- InNi<sub>3</sub>S<sub>2</sub>Sn (R-3m), ε<sub>biax</sub> = +0.75% in the (0001) plane: HISS density of states within about 0.2 eV of the Fermi energy 0.275 states/eV per atom, strain energy per atom 0.832 meV per atom, direction-averaged in-plane stress σ<sub>ip</sub> (positive for tension) 1.137 GPa
- Nb3Al2 (P4/mbm), at 20 GPa: HSE06 density of states within about 0.2 eV of the Fermi energy 0.258 states/eV per atom
- Ba3SrAu2O (C2/m), +1% uniaxial strain along [010]: PBEsol (remark: doubtful: it relaxed to a cell whose proportions differ from the given one's by over 8%) density of states within about 0.2 eV of the Fermi energy 0.742 states/eV per atom, strain energy per atom 0.187 meV per atom, tension-positive uniaxial stress 0.327 GPa
- BCr (Cmcm), shear strain of +4.5% between the [001] and [010] directions: HSE06 density of states within about 0.2 eV of the Fermi energy 0.414 states/eV per atom, mean Fermi velocity ⟨v<sub>F</sub>⟩ 4.951 10⁵ m/s, strain energy per atom 12.41 meV per atom, τ 11.06 GPa
- Hf3Mn2Ag (P4/mmm), at 15 GPa: vdW-DF2 density of states within about 0.2 eV of the Fermi energy 0.701 states/eV per atom
- La2TiZnAs2O2 (P-4m2): AM05 density of states within about 0.2 eV of the Fermi energy 0.550 states/eV per atom
- Ge<sub>2</sub>Ni<sub>3</sub>Si<sub>2</sub>Zr (Pm): HSE03+SOC density of states within about 0.2 eV of the Fermi energy 0.289 states/eV per atom
- Ge<sub>4</sub>Ni<sub>3</sub>SnY<sub>2</sub> (P-4m2), constrained to the Y<sub>2</sub>Ni<sub>3</sub>AlGe<sub>4</sub> lattice: PBEsol density of states within about 0.2 eV of the Fermi energy 0.311 states/eV per atom
- Rb3CrS4 (I-43m): N12 density of states within about 0.2 eV of the Fermi energy 0.564 states/eV per atom, spin polarization ratio near the Fermi energy 99.97 %, maximum site-projected spin moment 0.938 μ_B
- MnNb<sub>2</sub>Zr (P4/mmm), +3% axial strain in the [110] direction: PBEsol density of states within about 0.2 eV of the Fermi energy 0.951 states/eV per atom, mean Fermi velocity ⟨v<sub>F</sub>⟩ 3.686 10⁵ m/s, strain energy per atom 1.831 meV per atom, tension-positive uniaxial stress 1.633 GPa
- BiFNiPb (P4/nmm), uniaxial [001] strain of +1.5%, laterally clamped: PBEsol (remark: doubtful: the k-mesh, or the interpolation on it, may be too coarse) density of states within about 0.2 eV of the Fermi energy 0.629 states/eV per atom
- TaNb2CN2 (P3m1), on the lattice of TaW2CN2: LDA density of states within about 0.2 eV of the Fermi energy 0.378 states/eV per atom